{"formula": "BaPb3Se3S", "sg": "I4/mmm", "xc": "SevenNet-0 (machine-learned potential)", "remark": "doubtful: the cell and its end members may not have kept one structure", "ΔE_mix vs. P4/mmm BaPb₃S₄ and P4/mmm BaPb₃Se₄ [meV/atom]": 12.30}